DFT results

Crystal & Symmetry & System & Functional & Remark & Result \\
\hline
MoS$_{8}$WZr$_{2}$ & P3m1 & - & r²SCAN-L & - & density of states within about 0.4 eV of the Fermi energy 0.240 states/eV per atom \\
Sc8AsP5Se2 & Immm & - & r²SCAN & - & density of states within about 0.4 eV of the Fermi energy 0.253 states/eV per atom \\
Ag$_{3}$AuIn$_{8}$ & P422 & - & r²SCAN+SOC & - & density of states within about 0.4 eV of the Fermi energy 0.346 states/eV per atom \\
MoPtGe & Pnma & - & PBEsol & - & density of states within about 0.4 eV of the Fermi energy 0.742 states/eV per atom; Voigt–Reuss–Hill shear modulus 76.77 GPa; Young's modulus (Voigt–Reuss–Hill average) 207.5 GPa; ν (Hill average) 0.352; aggregate compressional wave velocity V$_{P}$ 4.997 km/s; v$_{t}$ (polycrystal) 2.390 km/s \\
Y3Ni3Zn2N2 & R-3m & - & MS-B86bl & - & density of states within about 0.4 eV of the Fermi energy 0.435 states/eV per atom \\
AlIr$_{6}$Zn$_{5}$ & Immm & - & r²SCAN+SOC & - & density of states within about 0.4 eV of the Fermi energy 0.669 states/eV per atom \\
C$_{3}$N$_{2}$Ti$_{6}$ & C2/m & -3% biaxial strain in the (010) plane, other dimensions held & r²SCAN & - & density of states within about 0.4 eV of the Fermi energy 0.329 states/eV per atom; elastic strain energy 37.66 meV atom⁻¹; avg. in-plane stress (+ = tension) -19.61 GPa \\
Ti12FeCo3 & C2/m & -3% biaxial strain in the (001) plane & PBEsol & - & density of states within about 0.4 eV of the Fermi energy 1.170 states/eV per atom; elastic strain energy 20.44 meV atom⁻¹; avg. in-plane stress (+ = tension) -7.334 GPa \\
Cd$_{5}$FeZr$_{6}$ & Immm & at 2 GPa & r²SCAN+SOC & - & density of states within about 0.4 eV of the Fermi energy 0.674 states/eV per atom \\
Co$_{3}$Ni$_{2}$RuSi$_{4}$ & C2/m & - & PBEsol & - & density of states within about 0.4 eV of the Fermi energy 0.623 states/eV per atom; energy relative to the ordered P2/m structure -12.07 meV atom⁻¹ \\
Mo$_{2}$NbSe$_{8}$V & Pmm2 & - & r²SCAN & - & density of states within about 0.4 eV of the Fermi energy 0.406 states/eV per atom; DOS spin polarization near E$_{F}$ -19.94 %; maximum site-projected spin moment 0.898 μ_B \\
Au$_{5}$Mn$_{2}$ & C2/m & spins ferromagnetic & LDA & - & density of states within about 0.4 eV of the Fermi energy 0.454 states/eV per atom; DOS spin polarization near E$_{F}$ -32.57 %; maximum site-projected spin moment 3.692 μ_B \\
Ge$_{4}$Ir$_{8}$Li$_{3}$Zn & I4/mmm & on the lattice of Co8Li3ZnGe4 & GAM & - & density of states within about 0.4 eV of the Fermi energy 0.176 states/eV per atom \\
PdPtZr$_{10}$ & C2/m & - & PBEsol & - & density of states within about 0.4 eV of the Fermi energy 1.177 states/eV per atom \\
YRu4Si6 & I-42m & -1.5% uniaxial strain along [110] & r²SCAN & - & density of states within about 0.4 eV of the Fermi energy 0.345 states/eV per atom; elastic strain energy 2.408 meV atom⁻¹; stress along the uniaxial loading direction (positive for tension) -3.239 GPa \\
Ag$_{4}$GaIn & Cmcm & -0.5% biaxial strain in the (100) plane & r²SCAN & - & density of states within about 0.4 eV of the Fermi energy 0.224 states/eV per atom; elastic strain energy 0.409 meV atom⁻¹; avg. in-plane stress (+ = tension) -0.851 GPa \\
B$_{4}$MgSi & Pmmm & - & r²SCAN & - & density of states within about 0.4 eV of the Fermi energy 0.153 states/eV per atom; energy relative to the ordered P6/mmm structure -2.602 meV atom⁻¹ \\
Ruddlesden–Popper bilayer strontium ruthenate & I4/mmm & -2.4% biaxial strain in the (001) plane & AM05 & - & density of states within about 0.4 eV of the Fermi energy 0.620 states/eV per atom; maximum site-projected spin moment 0.001 μ_B \\
Cu$_{2}$InSn & P$\bar{6}$m2 & - & r²SCAN+SOC & - & density of states within about 0.4 eV of the Fermi energy 0.326 states/eV per atom \\
Au$_{2}$PbSn$_{3}$Sr$_{3}$ & P$\bar{1}$ & P1 order with 0% unlike pairs & r²SCAN & doubtful: the cells may differ in a second way, such as a distortion that only some of them made, so their differences needn't come from the stated change & density of states within about 0.4 eV of the Fermi energy 0.383 states/eV per atom; energy difference ΔE with respect to the Cm arrangement having 33% dissimilar-atom pairs 4.551 meV atom⁻¹ \\
Ir$_{5}$Pd$_{2}$RhZr$_{8}$ & Cm & - & vdW-DF2 & - & density of states within about 0.4 eV of the Fermi energy 0.692 states/eV per atom \\
AgCu$_{2}$GaTe$_{4}$ & Pmm2 & - & PBEsol & - & density of states within about 0.4 eV of the Fermi energy 0.551 states/eV per atom; energy relative to the ordered I$\bar{4}$2m structure 9.072 meV atom⁻¹ \\
BiPd$_{8}$Zn$_{2}$ & C2/m & - & BEEF-vdW & - & density of states within about 0.4 eV of the Fermi energy 0.474 states/eV per atom \\
Mo3Co4Ni5 & P4/mmm & -0.75% uniaxial strain along [110] & LDA & - & density of states within about 0.4 eV of the Fermi energy 1.291 states/eV per atom \\